Simulation summary

crystal	space group	method	result	experiment
HfPtSi	F-43m	RPBE	νH 0.320; longitudinal sound velocity vl (polycrystalline) 4.542 km/s; aggregate shear-wave velocity VS 2.335 km/s; Debye temperature from elastic constants 290.3 K	-
Cr3Si-type trimolybdenum silicide	-	GGA-PBEsol	Hill shear modulus 142.1 GPa; modulus of elasticity (Hill average) 362.6 GPa; C11 507.1 GPa; C12 151.6 GPa; C44 122.2 GPa; νH 0.276	Young's modulus 294.2 GPa (293 K), C11 505 GPa (single crystal, nanoindentation), C44 130 GPa (single crystal, nanoindentation)